First-principles data

At the r²SCAN+rVV10 level, an O vacancy in the near-interface region of amorphous HfO₂ on a single WSe₂ layer (4.2 Å into the amorphous HfO2 from interface 2, at a site bonded to 3 Hf) (remark: one site in one model; a metastable level in HSE06; not converged with the cell's size; the same calculation in HSE06 missed its lab check) shows a Fermi level at the +1/0 charge-state crossover, relative to the monolayer WSe₂ VBM of 1.19 eV.